Calculated properties

Task: estimate the SevenNet-l3i5 (machine-learned potential) result for V2Cr3MoMn6 in I4mm, #107.
Answer: bulk modulus 284 GPa

Task: estimate the HSE06 hybrid DFT result for iodine-site chlorine in CsCaI3 in R-3c, #167 (1 in 18) (remark: doubtful: the cells may differ in a second way, such as a distortion that only some of them made, so their differences needn't come from the stated change).
Answer: lattice constant a 8.714 Å, lattice constant c 21.16 Å and change in volume per atom -2.233 %

Q: What does r2SCANh give for a neutral vacant sulfur site (site 5 of 6) in HgZnS2 in Pm, #6 (24-atom cell)?
A: The theoretical widest gap near the Fermi level is 1.310 eV and the theoretical gap between filled and empty levels is 1.310 eV.

Q: What does DFT-LDA give for the (001) surface of Zr2VMnGe2 in P-4m2 (21.2 Å film)?
A: The net moment is 0.23 μB/atom.

Q: What does r2SCAN meta-GGA give for Ga substituting for Zn in ZnSnSi2O7 in C2/c (1 in 4)?
A: The net spin moment of the cell is 1 μB and the largest spin moment on one atom is 0.219 μB.

Task: estimate the r2SCAN meta-GGA result for carbon-site oxygen (next to 3 Hf and 3 Nb) in HfTaNb2C4 in R3m, #160 (1 in 16).
Answer: density of states within about 0.4 eV of the Fermi level 0.274 states/eV per atom

Task: estimate the r2SCAN meta-GGA result for Cs4Au3Ag in Pmm2, #25.
Answer: lattice constant a 5.002 Å, lattice constant b 5.118 Å and lattice constant c 12.81 Å

Q: What does PBEsol+D3(BJ) give for a neutral vacant chlorine site in Rb2AuCl in R-3m, #166 (28-atom cell) (remark: doubtful: the run may have ended in a false, metastable or unconverged electronic or spin state)?
A: The net spin moment of the cell is 0.000 μB and the largest spin moment on one atom is 0.000 μB.